formula  symmetry  system  method  remark  formation energy per atom [eV/atom]
β-Sn$_3$N$_4$  -  -  PBE  -  0.44
trigonal ordered YSc$_{1.5}$In$_{0.5}$N$_3$  P3m1, #156  -  PBEsol  -  -1.61
orthorhombic SrCd$_2$S$_3$  Cmmm, #65  -  PBE  doubtful: it includes the strain energy of another functional's geometry  -0.82
monoclinic ordered Ga$_{0.5}$Al$_{0.5}$N  Cm, #8  ordered, space group Cm, 44% unlike pairs  PBEsol  -  -1.07
orthorhombic SnSi$_2$  Imm2, #44  -  PBEsol  doubtful: it includes the strain energy of another functional's geometry  0.12
GaAlPSb  P3m1  -  rVV10  -  -0.22
hexagonal Co$_4$SiO$_7$  P6$_3$, #173  -  PBE+U  -  -1.73
Ti3WNi2Al6  P2/m  -  PBEsol  -  -0.40
hexagonal BaGaBO$_3$Cl$_2$  P6$_3$/m, #176  -  SevenNet-l3i5+D3(BJ) (machine-learned potential)  -  -2.26
In4P3N  P-43m  -  LDA  -  -0.12
rhombohedral In$_2$GaB$_2$P$_5$  R3m, #160  -  PBEsol  -  0.04
tetragonal Pb$_4$SnSe$_5$  I4/mmm, #139  -  PBE  -  -0.54
tetragonal CoCuAl  I4mm, #107  -  PBEsol  -  -0.22
tetragonal CaPbHfTiO$_6$  P-42$_1$m, #113  -  PBE  -  -2.83
monoclinic ordered Zr$_{0.5}$Ti$_{0.5}$V$_2$Si$_6$  P2, #3  -  PBEsol  -  -0.58
monoclinic ordered Hf$_{0.5}$Ti$_{0.5}$Ge  P2$_1$/m, #11  -  SCAN  doubtful: it includes the strain energy of another functional's geometry  -0.70